Calculated properties

[DFT-r2SCAN] WSnSr2O6 (P-1): calculated smallest direct band-gap energy Eg,dir = 3.06 eV